First-principles data

When the Cu solute–vacancy exchange jump into a neighboring Ru site of Ru [#194] (jump distance 2.64 Å, fractional displacement (0.33, 0.67, 0.5)) is calculated with DFT-r2SCAN (remark: not checked against measurements), the energy barrier is 1.26 eV.